Calculated properties

1. normal Si–Si bond in the vicinity of the Si<sub>0.75</sub>Ge<sub>0.25</sub>(001)/SiO<sub>2</sub> interface (Si<sub>0.75</sub>Ge<sub>0.25</sub> at the in-plane lattice constant of Si), 1.6 angstroms inside the Si<sub>0.75</sub>Ge<sub>0.25</sub> from interface 1: HISS (remark: one site in one model; one charge is only metastable; the same calculation in HSE06 missed its lab check) ε(+2/+1) − E<sub>VBM</sub>, Si<sub>0.75</sub>Ge<sub>0.25</sub> -0.19 eV, ε(+2/0) − E<sub>VBM</sub>, Si<sub>0.75</sub>Ge<sub>0.25</sub> -0.61 eV, ε(+1/0) − E<sub>VBM</sub>, Si<sub>0.75</sub>Ge<sub>0.25</sub> -1.02 eV